Calculated properties

compound	case	theory	remark	valence band maximum below the vacuum level [eV]
Sb4Se3S3	sheet	HSEsol	doubtful	6.20